We ran HSE06 on Ge3 N8 Zr3 (Imm2, #44) and found that its calculated max. energy gap near EF is 1.838 eV and its calculated energy gap between occupied and unoccupied states is 1.838 eV.